DFT results

DFT (r2SCAN) run on InCu2 (P6/mmm) finished: density of states within about 0.2 eV of the Fermi level = 0.209 states/eV per atom, mean Fermi velocity = 11.75 10⁵ m/s
HSE06@PBE run on Cd₄SSe₂Te (Pm), +2% biaxial strain in the (001) plane, other dimensions held finished: theoretical band gap = 0.95 eV
HSE06@PBE run on HfZrO₄ (HZO) (R3̄m) finished: theoretical smallest direct gap = 5.559 eV
PBE+D3(BJ) run on HfZrS3Se (P3m1), +1.2% biaxial strain in the (0001) plane (remark: without LO-TO splitting) finished: highest zone-center phonon frequency = 323 cm⁻¹
PBE+U run on CdMnNb₂O₇ (Ima2) finished: net magnetic moment = 0.00 μB per atom
DFT-LDA run on V₃P₂Se₃ (P6̄2m) finished: density of states within about 0.2 eV of the Fermi level = 0.853 states/eV per atom, spin polarisation near the Fermi level = 17.13 %, largest spin moment on one atom = 0.782 μB
DFT (r2SCAN) run on InZnSiN₃ (Cc), +2.4% biaxial strain in the (001) plane finished: mean electron effective mass = 0.23 electron masses
DFT (PBEsol) run on PdFePt3Ni3 (P-4m2) (remark: doubtful: it includes the strain energy of another functional's geometry) finished: formation energy = -0.09 eV per atom